Relaxed structures from a DFT study of interstitial B at the Si core of the 90° Shockley partial in SiC (F-43m)

They can include metastable forms and reference structures, such as a clean host or a free molecule. Learned potentials proposed many of the starting structures, and made any amorphous part.

The defect in the dipole's cell (BC288Si288, charge -3), relaxed in r2SCAN:
577
Lattice="15.0888 -15.1411 0.0158 16.9147 15.1411 -0.0209 0 0 12.3218" pbc="T T T"
C 15.7 -12.927 0.015
Si 17.449 -12.279 0.022
C 12.051 -10.421 0.011
C 17.388 -10.393 0.012
Si 13.832 -9.778 0.012
Si 19.141 -9.734 0.007
C 8.444 -7.887 0.015
C 20.922 -5.374 0.003
Si 22.694 -4.78 0.019
C 22.75 -2.896 0.021
C 27.845 -2.92 0.006
Si 2.886 -2.192 0.02
C 2.595 -0.303 0.04
Si 0.801 0.321 0.006
C 27.262 2.154 0.006
C 5.839 2.296 0.014
Si 29.038 2.828 -0.004
C 12.852 4.738 -0.002
C 18.155 4.737 -0.004
C 23.549 4.684 0.027
Si 25.349 5.332 0.004
Si 14.622 5.36 -0.003
Si 19.951 5.358 0.001
C 9.338 7.241 -0.004
C 14.633 7.246 0.002
C 19.971 7.259 0
Si 11.104 7.848 0.016
Si 16.401 7.882 -0.003
Si 21.763 7.896 0.006
C 11.081 9.713 0.045
C 16.365 9.772 -0.005
C 21.744 9.796 -0.004
Si 12.827 10.351 0.003
Si 18.133 10.41 -0.006
C 18.034 12.3 -0.012
Si 14.47 12.905 -0.017
Si 5.959 0.412 0.131
Si 23.537 2.76 0.063
Si 24.518 -2.323 0.169
C 7.524 -0.37 0.54
C 25.055 -0.499 0.605
C 26.59 -0.497 1.316
C 13.046 -12.939 1.55
C 20.018 -10.349 1.545
C 11.131 -7.897 1.547
C 16.487 -7.884 1.545
C 21.77 -7.872 1.538
Si 12.927 -7.256 1.546
Si 23.542 -7.29 1.548
Si 18.255 -7.242 1.544
C 12.967 -5.36 1.541
C 18.288 -5.365 1.54
C 7.554 -5.301 1.544
Si 9.377 -4.683 1.526
Si 14.77 -4.729 1.54
Si 20.059 -4.744 1.542
C 20.146 -2.863 1.534
C 9.446 -2.791 1.509
C 14.881 -2.843 1.536
Si 21.917 -2.265 1.55
Si 11.323 -2.167 1.518
Si 16.692 -2.204 1.531
Si 5.664 -2.091 1.54
C 22.172 -0.377 1.486
C 11.664 -0.292 1.531
C 16.938 -0.318 1.515
Si 13.451 0.32 1.525
Si 18.757 0.315 1.491
Si 30.168 0.309 1.515
C 13.632 2.213 1.529
C 18.962 2.204 1.522
C 8.434 2.397 1.532
Si 15.417 2.842 1.53
Si 20.79 2.809 1.528
Si 4.959 2.925 1.54
Si 10.206 2.929 1.525
C 15.493 4.733 1.536
C 20.848 4.715 1.54
C 26.242 4.663 1.539
C 10.222 4.787 1.534
Si 6.688 5.413 1.513
Si 11.989 5.372 1.539
Si 17.275 5.365 1.535
C 17.293 7.26 1.538
C 22.669 7.254 1.548
Si 13.749 7.867 1.543
Si 19.076 7.894 1.538
C 13.715 9.746 1.546
C 19.047 9.791 1.534
Si 15.465 10.392 1.535
Si 20.834 10.444 1.531
C 15.371 12.279 1.525
Si 17.111 12.929 1.526
C 16.879 14.821 1.526
Si 14.807 -12.295 1.556
C 14.734 -10.409 1.552
Si 11.129 -9.806 1.553
Si 16.5 -9.767 1.552
Si 7.547 -7.228 1.556
C 23.539 -5.441 1.556
Si 25.288 -4.839 1.622
C 3.844 -2.804 1.553
Si 26.963 -2.332 1.553
Si 3.409 0.35 1.601
Si 8.502 0.581 1.597
C 3.234 2.242 1.552
Si 26.262 2.728 1.552
Si 22.653 5.333 1.566
C 11.99 7.239 1.553
C 25.262 -2.996 1.713
C 5.173 -0.232 1.676
C 24.38 2.109 1.655
Si 23.915 0.236 1.866
Si 8.606 -2.109 3.033
C 19.548 -0.33 3.048
C 29.275 -0.339 3.016
Si 21.335 0.274 3.014
Si 27.398 0.263 2.965
C 15.701 -12.926 3.1
Si 17.45 -12.277 3.107
C 12.048 -10.429 3.09
C 17.386 -10.395 3.096
Si 13.83 -9.783 3.089
Si 19.14 -9.747 3.092
C 8.444 -7.887 3.094
C 13.822 -7.893 3.085
C 19.125 -7.878 3.087
Si 15.603 -7.253 3.085
Si 20.888 -7.262 3.081
Si 10.242 -7.24 3.087
C 15.644 -5.369 3.079
C 20.898 -5.407 3.082
C 10.269 -5.328 3.079
Si 22.663 -4.839 3.089
Si 12.086 -4.71 3.082
Si 17.426 -4.729 3.078
Si 6.658 -4.626 3.086
C 22.674 -3.014 3.086
C 27.847 -2.905 3.101
C 12.176 -2.812 3.083
C 17.535 -2.846 3.071
C 6.653 -2.655 3.092
Si 2.875 -2.193 3.086
Si 14.025 -2.198 3.076
Si 19.319 -2.216 3.071
C 2.577 -0.305 3.124
C 9.169 -0.273 3.067
C 14.28 -0.314 3.077
Si 0.799 0.322 3.091
Si 16.095 0.32 3.065
Si 10.905 0.355 3.098
C 11.022 2.244 3.067
C 16.284 2.211 3.066
C 21.658 2.162 3.092
C 27.238 2.16 3.065
C 5.811 2.371 3.088
Si 18.084 2.841 3.065
Si 29.027 2.817 3.064
Si 12.796 2.852 3.073
Si 7.555 3.001 3.061
C 12.85 4.736 3.079
C 18.161 4.738 3.073
C 23.546 4.684 3.127
C 7.568 4.84 3.062
Si 25.35 5.329 3.086
Si 9.343 5.402 3.071
Si 14.622 5.359 3.077
Si 19.958 5.362 3.079
C 14.632 7.244 3.082
C 9.338 7.257 3.079
C 19.98 7.269 3.078
Si 11.108 7.845 3.098
Si 16.4 7.881 3.078
Si 21.775 7.911 3.082
C 11.09 9.699 3.127
C 16.363 9.77 3.075
C 21.767 9.835 3.074
Si 12.827 10.355 3.092
Si 18.13 10.407 3.071
C 18.028 12.296 3.066
Si 14.465 12.914 3.057
Si 5.993 0.511 3.204
Si 23.526 2.762 3.183
Si 24.353 -2.345 3.265
C 23.847 -0.512 3.726
Si 8.105 0.517 4.323
C 22.306 -0.496 4.399
C 26.733 -0.383 4.55
C 13.031 -12.944 4.628
Si 14.8 -12.3 4.636
C 14.729 -10.412 4.633
C 20.021 -10.353 4.642
Si 11.148 -9.787 4.631
Si 16.497 -9.769 4.634
C 11.143 -7.887 4.624
C 16.484 -7.887 4.627
C 21.769 -7.862 4.626
Si 12.936 -7.252 4.623
Si 23.542 -7.278 4.636
Si 7.547 -7.229 4.633
Si 18.251 -7.246 4.626
C 12.976 -5.362 4.616
C 18.283 -5.37 4.621
C 23.541 -5.423 4.642
C 7.555 -5.298 4.628
Si 20.053 -4.755 4.619
Si 9.377 -4.667 4.623
Si 14.775 -4.731 4.617
C 20.133 -2.885 4.615
C 3.811 -2.823 4.625
C 14.891 -2.845 4.611
C 9.415 -2.741 4.627
Si 21.9 -2.321 4.607
Si 26.957 -2.274 4.631
Si 11.316 -2.158 4.641
Si 16.698 -2.201 4.611
Si 5.584 -2.137 4.627
C 16.94 -0.317 4.603
Si 13.466 0.332 4.634
Si 18.738 0.319 4.592
Si 30.145 0.306 4.58
C 3.245 2.235 4.635
C 13.649 2.22 4.612
C 18.95 2.21 4.609
C 8.426 2.338 4.573
Si 15.431 2.844 4.609
Si 20.772 2.824 4.616
Si 26.333 2.807 4.638
Si 4.969 2.917 4.639
Si 10.195 2.905 4.601
C 15.499 4.736 4.616
C 20.842 4.726 4.623
C 26.277 4.707 4.621
C 10.213 4.772 4.608
Si 22.647 5.346 4.646
Si 6.687 5.424 4.608
Si 11.986 5.368 4.622
Si 17.28 5.366 4.615
C 11.988 7.236 4.635
C 17.294 7.259 4.617
C 22.667 7.263 4.628
Si 13.75 7.864 4.624
Si 19.075 7.89 4.617
C 13.718 9.74 4.625
C 19.042 9.785 4.613
Si 15.465 10.394 4.614
Si 20.823 10.428 4.612
C 15.37 12.284 4.603
Si 17.112 12.931 4.605
C 16.873 14.822 4.602
Si 25.298 -4.825 4.682
C 25.276 -2.974 4.739
C 5.166 -0.27 4.703
C 11.638 -0.274 4.677
Si 3.414 0.339 4.66
C 24.552 2.141 4.74
Si 24.984 0.261 4.953
C 7.801 -0.288 5.987
Si 21.508 0.266 6.044
C 10.28 -5.341 6.147
C 12.211 -2.834 6.148
Si 19.331 -2.212 6.146
Si 8.334 -2.147 6.099
C 14.325 -0.318 6.148
C 19.637 -0.332 6.093
C 29.355 -0.343 6.134
Si 16.11 0.322 6.141
Si 27.562 0.262 6.085
C 21.689 2.164 6.134
C 11.082 2.35 6.146
Si 7.583 2.949 6.121
C 7.571 4.805 6.135
Si 9.342 5.391 6.148
C 18.034 12.302 6.149
Si 14.471 12.905 6.145
C 15.704 -12.927 6.179
Si 17.454 -12.282 6.186
C 12.052 -10.425 6.172
C 17.389 -10.396 6.177
Si 13.832 -9.78 6.173
Si 19.14 -9.736 6.174
C 8.445 -7.884 6.175
C 13.823 -7.891 6.165
C 19.13 -7.863 6.168
Si 15.604 -7.252 6.165
Si 10.245 -7.247 6.163
Si 20.896 -7.238 6.165
C 15.645 -5.367 6.16
C 20.921 -5.369 6.165
Si 22.693 -4.779 6.18
Si 6.609 -4.692 6.17
Si 12.098 -4.722 6.154
Si 17.427 -4.727 6.16
C 22.749 -2.894 6.182
C 27.845 -2.919 6.168
C 6.53 -2.801 6.166
C 17.54 -2.842 6.153
Si 2.882 -2.192 6.177
Si 14.046 -2.202 6.152
C 2.62 -0.304 6.213
Si 0.811 0.322 6.176
Si 6.041 0.364 6.211
C 16.288 2.214 6.151
C 27.262 2.154 6.168
C 5.869 2.264 6.164
Si 18.085 2.845 6.15
Si 23.537 2.76 6.224
Si 29.038 2.826 6.158
Si 12.836 2.895 6.152
C 18.16 4.739 6.157
C 23.549 4.686 6.188
C 12.872 4.766 6.161
Si 25.35 5.332 6.164
Si 14.636 5.376 6.159
Si 19.953 5.358 6.162
C 9.337 7.247 6.156
C 14.64 7.256 6.163
C 19.971 7.259 6.161
Si 11.104 7.851 6.178
Si 16.405 7.887 6.158
Si 21.761 7.893 6.166
C 11.081 9.715 6.206
C 16.367 9.776 6.156
C 21.736 9.795 6.156
Si 12.828 10.352 6.164
Si 18.134 10.411 6.154
Si 24.518 -2.322 6.33
Si 10.943 0.494 6.258
C 25.054 -0.499 6.766
Si 8.842 0.508 7.283
C 26.587 -0.497 7.478
C 9.423 -2.748 7.601
C 22.17 -0.376 7.647
C 8.455 2.323 7.627
C 13.048 -12.94 7.711
Si 14.81 -12.296 7.718
C 14.734 -10.41 7.714
C 20.026 -10.365 7.703
Si 11.13 -9.811 7.711
Si 16.5 -9.768 7.714
C 11.134 -7.905 7.701
C 16.486 -7.884 7.707
C 21.768 -7.868 7.698
Si 12.93 -7.261 7.704
Si 23.541 -7.288 7.71
Si 7.55 -7.23 7.718
Si 18.254 -7.241 7.706
C 12.973 -5.367 7.697
C 18.287 -5.364 7.702
C 23.538 -5.44 7.717
C 7.556 -5.301 7.704
Si 9.38 -4.674 7.666
Si 14.775 -4.731 7.699
Si 20.058 -4.742 7.705
C 20.146 -2.861 7.696
C 3.831 -2.808 7.72
C 14.891 -2.844 7.695
Si 21.916 -2.265 7.711
Si 26.963 -2.332 7.715
Si 11.353 -2.158 7.668
Si 16.699 -2.203 7.691
Si 5.624 -2.142 7.738
C 11.787 -0.3 7.706
C 16.954 -0.316 7.675
Si 13.528 0.322 7.697
Si 18.765 0.316 7.652
Si 30.172 0.31 7.678
C 3.259 2.231 7.709
C 13.657 2.22 7.692
C 18.966 2.205 7.684
Si 26.261 2.727 7.713
Si 15.435 2.848 7.694
Si 20.793 2.81 7.69
Si 4.984 2.901 7.7
Si 10.208 2.945 7.681
C 15.502 4.739 7.698
C 20.849 4.716 7.701
C 26.242 4.661 7.698
C 10.221 4.798 7.695
Si 22.654 5.333 7.727
Si 6.688 5.418 7.672
Si 11.993 5.378 7.701
Si 17.28 5.368 7.697
C 11.99 7.244 7.714
C 17.295 7.263 7.699
C 22.67 7.256 7.708
Si 13.751 7.87 7.705
Si 19.077 7.894 7.7
C 13.716 9.749 7.708
C 19.046 9.792 7.696
Si 15.466 10.394 7.697
Si 20.83 10.435 7.697
C 15.373 12.28 7.686
Si 17.114 12.93 7.689
C 16.888 14.821 7.69
Si 25.288 -4.838 7.784
C 5.348 -0.252 7.817
Si 3.492 0.345 7.75
C 24.379 2.109 7.816
C 25.261 -2.995 7.874
Si 23.914 0.236 8.027
C 9.145 -0.275 8.95
Si 27.398 0.263 9.125
Si 19.144 -9.752 9.249
C 13.821 -7.893 9.246
C 19.126 -7.881 9.245
Si 15.602 -7.253 9.246
Si 20.888 -7.264 9.242
Si 10.243 -7.248 9.235
C 15.644 -5.369 9.241
C 20.898 -5.408 9.244
C 10.273 -5.342 9.213
Si 12.088 -4.717 9.233
Si 17.425 -4.728 9.24
C 22.673 -3.014 9.247
C 12.186 -2.825 9.229
C 17.534 -2.845 9.235
C 6.66 -2.668 9.247
Si 14.035 -2.199 9.233
Si 19.319 -2.215 9.234
Si 8.632 -2.112 9.181
C 14.326 -0.317 9.246
C 19.548 -0.329 9.213
C 29.275 -0.34 9.175
Si 0.826 0.323 9.243
Si 10.908 0.335 9.205
Si 16.118 0.319 9.232
Si 21.335 0.274 9.177
C 11.02 2.238 9.212
C 16.29 2.212 9.233
C 27.238 2.159 9.226
Si 12.795 2.848 9.229
Si 18.088 2.842 9.229
Si 29.027 2.817 9.224
Si 7.574 2.967 9.175
C 12.85 4.735 9.238
C 18.163 4.739 9.236
C 7.572 4.821 9.197
Si 25.35 5.326 9.245
Si 9.341 5.401 9.231
Si 14.623 5.359 9.237
Si 19.959 5.362 9.241
C 14.632 7.245 9.242
C 9.337 7.257 9.241
C 19.98 7.269 9.239
Si 16.401 7.882 9.239
Si 21.776 7.909 9.246
C 16.364 9.772 9.237
C 21.769 9.834 9.236
Si 18.132 10.408 9.236
C 18.032 12.299 9.229
Si 14.465 12.914 9.218
C 15.712 -12.927 9.258
Si 17.462 -12.284 9.265
C 12.048 -10.429 9.251
C 17.39 -10.4 9.254
Si 13.829 -9.783 9.25
C 8.445 -7.895 9.252
Si 22.662 -4.84 9.251
Si 6.667 -4.635 9.255
C 27.848 -2.905 9.262
Si 2.881 -2.195 9.26
C 2.63 -0.304 9.269
C 21.658 2.162 9.254
C 5.83 2.343 9.252
Si 23.526 2.761 9.344
C 23.546 4.682 9.288
Si 11.107 7.845 9.26
C 11.09 9.699 9.288
Si 12.827 10.356 9.254
Si 24.353 -2.346 9.427
Si 6.074 0.491 9.437
C 23.846 -0.513 9.888
Si 8.277 0.538 10.351
C 22.305 -0.497 10.561
C 9.441 -2.816 10.735
C 26.733 -0.383 10.71
Si 30.148 0.307 10.734
C 8.417 2.376 10.696
C 16.88 14.823 10.749
C 13.033 -12.943 10.786
Si 14.802 -12.3 10.794
C 14.73 -10.412 10.792
C 20.024 -10.353 10.795
Si 11.146 -9.785 10.791
Si 16.498 -9.77 10.792
C 11.14 -7.885 10.782
C 16.484 -7.887 10.787
C 21.773 -7.874 10.783
Si 12.933 -7.251 10.784
Si 23.543 -7.281 10.797
Si 7.548 -7.237 10.793
Si 18.251 -7.247 10.784
C 12.971 -5.361 10.777
C 18.282 -5.371 10.782
C 23.541 -5.426 10.803
C 7.562 -5.321 10.782
Si 20.052 -4.756 10.781
Si 25.297 -4.827 10.843
Si 9.382 -4.695 10.758
Si 14.771 -4.731 10.779
C 20.132 -2.886 10.777
C 3.825 -2.819 10.79
C 14.886 -2.846 10.776
Si 21.899 -2.322 10.769
Si 26.957 -2.274 10.792
Si 11.309 -2.178 10.779
Si 16.694 -2.202 10.775
Si 5.618 -2.143 10.804
C 11.648 -0.295 10.78
C 16.942 -0.318 10.776
Si 3.433 0.337 10.829
Si 13.456 0.321 10.774
Si 18.739 0.318 10.76
C 3.25 2.233 10.795
C 13.634 2.212 10.772
C 18.95 2.21 10.774
Si 15.42 2.839 10.771
Si 20.771 2.824 10.779
Si 26.333 2.806 10.799
Si 4.973 2.92 10.796
Si 10.184 2.9 10.754
C 15.494 4.733 10.777
C 20.841 4.724 10.785
C 26.277 4.706 10.782
C 10.216 4.77 10.765
Si 22.647 5.344 10.807
Si 6.696 5.405 10.759
Si 11.983 5.363 10.781
Si 17.276 5.364 10.777
C 11.988 7.233 10.796
C 17.293 7.258 10.778
C 22.666 7.259 10.789
Si 13.749 7.862 10.785
Si 19.075 7.89 10.779
C 13.718 9.739 10.786
C 19.045 9.786 10.775
Si 15.465 10.393 10.776
Si 20.829 10.432 10.778
C 15.37 12.284 10.764
Si 17.113 12.931 10.767
C 25.276 -2.975 10.9
C 5.195 -0.27 10.891
C 24.552 2.141 10.901
Si 24.984 0.26 11.113
B 8.931 -0.225 12.04
Si 21.507 0.265 12.207
Si 27.563 0.262 12.243
C 13.821 -7.889 12.327
C 19.131 -7.862 12.325
Si 15.603 -7.252 12.326
Si 10.242 -7.245 12.325
Si 20.899 -7.245 12.323
C 15.642 -5.367 12.322
C 10.273 -5.343 12.311
Si 6.626 -4.684 12.315
Si 12.088 -4.72 12.316
Si 17.425 -4.728 12.322
C 6.586 -2.799 12.297
C 12.193 -2.831 12.312
C 17.537 -2.844 12.316
Si 14.028 -2.203 12.315
Si 19.329 -2.214 12.308
Si 8.484 -2.129 12.308
C 14.289 -0.319 12.312
C 19.636 -0.333 12.258
C 29.357 -0.343 12.29
Si 16.087 0.319 12.305
Si 10.791 0.377 12.318
C 16.276 2.211 12.313
C 21.689 2.163 12.295
C 11.015 2.268 12.304
Si 18.078 2.843 12.311
Si 7.574 2.927 12.276
Si 12.785 2.855 12.31
C 7.574 4.792 12.298
Si 9.343 5.383 12.307
